Calculated properties

triclinic Ga6N2P2BiSb [P1, triclinic]
functional: PBEsol
mean Bi–neighbor distance (4 nearest neighbors): 2.688 Å

monoclinic Be2Ge2PBi3 [C2, monoclinic]
functional: r2SCAN
mean Bi–neighbor distance (4 nearest neighbors): 2.640 Å